Task: estimate the RPBE result for the Pt(Si) defect in TiSi [Pnma] (remark: not checked against measurements).
Answer: formation energy relative to the most stable Pt site in the extreme Ti-rich limit, where a native defect has zero formation energy 0.00 eV, formation energy relative to the most stable Pt site in the extreme Si-rich limit, where a native defect has zero formation energy 2.33 eV and formation energy relative to the most stable Pt site, at the midpoint of the chemical potential range 0.00 eV

Q: What does RPBE give for Pt on W's site in WSi2 [I4/mmm] (remark: not checked against measurements)?
A: The formation energy relative to the most stable Pt site in the extreme W-rich limit, where a native defect has zero formation energy is 3.70 eV, the formation energy relative to the most stable Pt site in the extreme Si-rich limit, where a native defect has zero formation energy is 0.00 eV and the formation energy relative to the most stable Pt site, at the midpoint of the chemical potential range is 0.06 eV.

Q: What does RPBE give for off-center Pt on Zr's site in ZrSi2 [Cmcm] (remark: not checked against measurements)?
A: The formation energy relative to the most stable Pt site in the extreme Zr-rich limit, where a native defect has zero formation energy is 3.81 eV, the formation energy relative to the most stable Pt site in the extreme Si-rich limit, where a native defect has zero formation energy is 0.00 eV and the formation energy relative to the most stable Pt site, at the midpoint of the chemical potential range is 1.59 eV.

Task: estimate the r2SCAN result for the Pt(Nb) defect in NbSi2 [P6222] (remark: not checked against measurements).
Answer: formation energy relative to the most stable Pt site in the extreme Nb-rich limit, where a native defect has zero formation energy 3.05 eV, formation energy relative to the most stable Pt site in the extreme Si-rich limit, where a native defect has zero formation energy 0.00 eV and formation energy relative to the most stable Pt site, at the midpoint of the chemical potential range 0.00 eV

Q: What does r2SCAN give for the Pt(Si) defect in TaSi2 [P6222] (remark: not checked against measurements)?
A: The formation energy relative to the most stable Pt site in the extreme Ta-rich limit, where a native defect has zero formation energy is 0.00 eV, the formation energy relative to the most stable Pt site in the extreme Si-rich limit, where a native defect has zero formation energy is 2.70 eV and the formation energy relative to the most stable Pt site, at the midpoint of the chemical potential range is 0.00 eV.

Task: estimate the r2SCAN result for the Pt(Si) defect in Ni2Si [Pnma] (remark: not checked against measurements).
Answer: formation energy relative to the most stable Pt site in the extreme Ni-rich limit, where a native defect has zero formation energy 0.18 eV, formation energy relative to the most stable Pt site in the extreme Si-rich limit, where a native defect has zero formation energy 3.53 eV and formation energy relative to the most stable Pt site, at the midpoint of the chemical potential range 1.85 eV

Q: What does r2SCAN give for Pt on Si's site in Mo3Si [Pm-3n] (remark: not checked against measurements)?
A: The formation energy relative to the most stable Pt site in the extreme Mo-rich limit, where a native defect has zero formation energy is 0.00 eV, the formation energy relative to the most stable Pt site in the extreme Si-rich limit, where a native defect has zero formation energy is 0.98 eV and the formation energy relative to the most stable Pt site, at the midpoint of the chemical potential range is 0.00 eV.

Q: What does r2SCAN give for Pt on Si's site in VSi2 [P6222] (remark: not checked against measurements)?
A: The formation energy relative to the most stable Pt site in the extreme V-rich limit, where a native defect has zero formation energy is 0.00 eV, the formation energy relative to the most stable Pt site in the extreme Si-rich limit, where a native defect has zero formation energy is 4.03 eV and the formation energy relative to the most stable Pt site, at the midpoint of the chemical potential range is 1.40 eV.